DFT results

HSE06 gives Li₂Co₃F₈ (C2/m) a magnitude of the largest Co magnetic moment within atomic spheres of 2.64 μ_B.

r2SCAN gives Cr2NiRh2 (C2/m) a Re εr at 633 nm wavelength of -14 and an imaginary permittivity ε″ at 633 nm of 39.

r2SCAN gives MnRhZn₂ (I4/mmm) a reflectivity for light of wavelength 450 nm of 53 %, a reflectivity for light of wavelength 550 nm of 55 %, a reflectivity for light of wavelength 633 nm of 49 % and a reflectivity for light of wavelength 650 nm of 48 %.

r2SCAN predicts that LaNiCu (Pmma) has an average QTAIM atomic volume of La of 22.2 Å3, an average QTAIM atomic volume of Ni of 18.0 Å3 and an average QTAIM atomic volume of Cu of 19.4 Å3.